HSE06+BSE run on ferroelectric lithium tantalate, -3% uniaxial strain along [0001] finished: lowest direct exciton binding energy = 0.588 eV, energy of the first bright exciton = 4.443 eV, refractive index n at 589 nm with electron-hole interaction = 2.381 [experimental value: unstrained LiTaO3 (R3c): refractive index 2.18 (single crystal, at 633 nm, listed as n0)]